Calculated properties

r²SCAN gives Y4Co2Zn3 (P2/m) an average spin moment per Co atom including induced moments of 0.69 μ_B. r²SCAN gives CaIrP (I4_1md) a principal EFG component Vzz at the Ir site of -24.1 ×10²¹ V/m² and an asymmetry parameter η of the Ir EFG tensor of 0.92. HSE06 with spin–orbit coupling predicts that the InxGa1−xSb (x = 0.875)–InxAl1−xSb (x = 0.625) heterointerface, pseudomorphic on InAs0.3125Sb0.6875(110) has a calculated band gap Eg of In0.875Ga0.125Sb of 0.107 eV. PBE0 gives Hf on Al's site next to N on O's site in rhombohedral LaAlO3 (R-3c) (remark: Hf_Al–N_O(+5) is lower with its parts further apart; Hf_Al–N_O(+5) may not be converged; Hf_Al–N_O(+4) has rearranged away from the named sites; Hf_Al–N_O(+4) may not be converged) an ε(4+/5+) − Ev of 0.61 eV. r2SCAN with HSE06 band edges predicts that a carbon-on-nitrogen antisite in Al5C3N (P6_3/mmc) (in the growth that favours it most) (remark: further charges may be stable) has a formation energy E_f of the defect with charge 0 for a Fermi level at the top of the valence band of 1.45 eV and a formation energy E_f of the defect with charge -1 for a Fermi level at the top of the valence band of 1.84 eV. r2SCAN+rVV10 gives C18H8Ag3N3O3 (C2/c) an average net Bader charge per H atom of 0.07 e. G0W0 from HSE06 gives sulvanite Cu3NbS4 (P-43m) (on the r2SCAN structure) a calculated Eg (direct) of 3.51 eV. r2SCAN with spin–orbit coupling predicts that ScCo4Sn6 (I-42m) has a magnetic anisotropy constant K of 0.073 MJ/m³ and a magnetic anisotropy ΔE of 0.023 meV per magnetic atom. HSE06 gives CaBi(BO3)2 (R-3) a calculated Eg (direct) of 1.28 eV and a calculated Eg (with SOC) of 0.98 eV. r2SCAN with spin–orbit coupling gives In2S3 (Cmc2_1) an intrinsic electron or hole concentration at 900 K of 1.6e+15 per cm³. r2SCAN+rVV10 predicts that TaS2 (R-3m) has a daylight transmittance of a 10 nm film of 52 %. r2SCAN with spin–orbit coupling predicts that V4MoFe3 (Pmmm) has an orbital magnetic moment of molybdenum with spins along c of -0.003 μ_B and a μ_orb of Mo (spins ∥ b) of 0.000 μ_B. r2SCAN with HSE06 band edges predicts that interstitial hafnium in Sr2Hf3O8 (C2/m) has a no. of unpaired electrons for defect charge -2 of 0.00. r2SCAN+U with HSE06's shift gives amorphous 77.5SiO2-15.6La2O3-6.9BaO (mol%) (remark: a learned potential made the glass) a calculated Tauc-plot optical bandgap of 6.382 eV and an optical constant n at 633 nm of 1.696. r²SCAN gives Sr4Ta2O9 (P6_3/m) an e⁻ polaron eff. mass of 3.5 m0. r²SCAN gives Li2CrVO4 (C2/m) a Curie temp. of 152 K, a Dsw of 160 meV Å² and an exchange stiffness of 0.91 pJ/m. r2SCAN with spin–orbit coupling predicts that V2CSe (P6_3/mmc) has a magnetic anisotropy constant K of 0.0013 MJ/m³ and a magnetic anisotropy ΔE of 0.0002 meV per magnetic atom. r2SCAN+rVV10 gives CeIrI (P-3m1) a modulus of the iodine nuclear quadrupole coupling e²Qq/h of 45.9 MHz and a highest-frequency I NQR line of 13.8 MHz. r²SCAN predicts that La4IrSi3 (Pmm2) has a principal EFG component Vzz at the Ir site of 20.7 ×10²¹ V/m², an asymmetry parameter η of the Ir EFG tensor of 0.04, a modulus of the iridium nuclear quadrupole coupling e²Qq/h of 409 MHz and a highest-frequency Ir NQR line of 204 MHz. r2SCAN with spin–orbit coupling gives ScFe2Al4 (I4/mmm) a Sc orbital magnetic moment (spin quantization axis along [110]) of -0.007 μ_B, a Fe orbital magnetic moment (spin quantization axis along [110]) of 0.053 μ_B, a Sc orbital magnetic moment (spin quantization axis along [1 −1 0]) of -0.005 μ_B and a Fe orbital magnetic moment (spin quantization axis along [1 −1 0]) of 0.049 μ_B. r2SCAN with spin–orbit coupling gives titanite-type MnSi2O5 a magnetic anisotropy constant K of 0.046 MJ/m³ and a magnetic anisotropy ΔE of 0.022 meV per magnetic atom. r²SCAN gives LaYPt (P4/nmm) a principal EFG component Vzz at the Pt site of 22.3 ×10²¹ V/m² and an asymmetry parameter η of the Pt EFG tensor of 0.00. r2SCAN+rVV10 predicts that Bi(01-12) on Ca2Ta2O7(100) (remark: this method failed a lab check: work of separation) has a work of separation per unit area of 0.26 J/m². r²SCAN predicts that YFeGe3 (I4mm) has a Weiss constant θ of 104 K.